1. SrMg3Pd2 in P6/mmm, no. 191: DFT-r2SCAN permittivity at 633 nm (ε1) -12, permittivity at 633 nm (ε2) 6.7
2. SrCoC in P21/c: DFT-r2SCAN permittivity at 633 nm (ε1) 3.7, permittivity at 633 nm (ε2) 14